Computed values

1. TlAsP$_{2}$Se$_{6}$ (P2$_{1}$, no. 4): r2SCAN+rVV10 electrons per atom (filled shells, P 3p) 3.0, electrons per atom (filled shells, Se 4p) 4.3, band centre from the valence band top (filled shells, Se 4p) -2.54 eV
2. Ca$_{2}$Au$_{4}$Ga$_{3}$Sb (P$\bar{4}$m2, no. 115): DFT-r2SCAN electrons per atom (filled shells, Au 5d) 9.6, band centre from the Fermi level (filled shells, Au 5d) -5.17 eV, electrons per atom (filled shells, Ga 4s) 1.5, band centre from the Fermi level (filled shells, Ga 4s) -6.46 eV, electrons per atom (filled shells, Ga 4p) 2.6, band centre from the Fermi level (filled shells, Ga 4p) -3.24 eV
3. BaSnP$_{2}$Se$_{8}$ (P$\bar{3}$, no. 147): r2SCAN+rVV10 electrons per atom (filled shells, Se 4p) 4.5, band centre from the valence band top (filled shells, Se 4p) -2.42 eV
4. Ni2IrSn (P4/mmm): DFT-r2SCAN electrons per atom (filled shells, Sn 5p) 2.8, band centre from the Fermi level (filled shells, Sn 5p) -4.73 eV
5. C$_{10}$H$_{12}$Nd$_{2}$O$_{14}$ (P$\bar{1}$, no. 2): r2SCAN+rVV10 electrons per atom (filled shells, Nd 5d) 1.1, band centre from the valence band top (filled shells, Nd 5d) -3.70 eV, electrons per atom (filled shells, H 1s) 0.6, band centre from the valence band top (filled shells, H 1s) -5.09 eV, electrons per atom (filled shells, C 2p) 2.3, band centre from the valence band top (filled shells, C 2p) -5.00 eV
6. Th$_{2}$Pd$_{2}$In (P4/mbm, no. 127): DFT-r2SCAN electrons per atom (filled shells, Th 6d) 2.7, band centre from the Fermi level (filled shells, Th 6d) -2.47 eV, electrons per atom (filled shells, Th 5f) 0.5, band centre from the Fermi level (filled shells, Th 5f) -1.97 eV, electrons per atom (filled shells, Pd 4d) 9.1, band centre from the Fermi level (filled shells, Pd 4d) -3.83 eV
7. Zn$_{3}$Co$_{2}$Al$_{4}$O$_{12}$ (C2/m, no. 12): r2SCAN+U electrons per atom (filled shells, Zn 3d) 9.9, band centre from the valence band top (filled shells, Zn 3d) -4.02 eV, electrons per atom (filled shells, Co 3d) 7.2, band centre from the valence band top (filled shells, Co 3d) -1.54 eV, electrons per atom (filled shells, Al 3p) 0.6, band centre from the valence band top (filled shells, Al 3p) -4.11 eV
8. La3GaO (Pm-3m): r2SCAN+rVV10 electrons per atom (filled shells, La 5d) 2.0, band centre from the Fermi level (filled shells, La 5d) -1.87 eV, electrons per atom (filled shells, La 4f) 0.2, band centre from the Fermi level (filled shells, La 4f) -2.33 eV, electrons per atom (filled shells, Ga 4s) 1.2, band centre from the Fermi level (filled shells, Ga 4s) -5.81 eV
9. C$_{16}$H$_{12}$N$_{2}$O$_{4}$PbS (P$\bar{1}$, no. 2): r2SCAN+rVV10 electrons per atom (filled shells, S 3p) 4.0, band centre from the valence band top (filled shells, S 3p) -2.18 eV
10. Tl2US4 (Pbam): r2SCAN+rVV10 electrons per atom (filled shells, Tl 6s) 1.9, band centre from the valence band top (filled shells, Tl 6s) -3.76 eV, electrons per atom (filled shells, Tl 6p) 0.9, electrons per atom (filled shells, U 6d) 2.8, electrons per atom (filled shells, U 5f) 2.8, band centre from the valence band top (filled shells, U 5f) -1.33 eV
11. Rb$_{2}$YbMgBi$_{2}$ (P$\bar{4}$m2, no. 115): r2SCAN+rVV10 electrons per atom (filled shells, Rb 4p) 6.0, band centre from the valence band top (filled shells, Rb 4p) -13.10 eV, electrons per atom (filled shells, Yb 5d) 1.8, electrons per atom (filled shells, Yb 4f) 13.9, band centre from the valence band top (filled shells, Yb 4f) -0.05 eV, electrons per atom (filled shells, Bi 6s) 1.7
12. AgAu7 (Fm-3m): DFT-r2SCAN electrons per atom (filled shells, Ag 4d) 9.9, band centre from the Fermi level (filled shells, Ag 4d) -4.60 eV, electrons per atom (filled shells, Au 5d) 9.8, band centre from the Fermi level (filled shells, Au 5d) -4.30 eV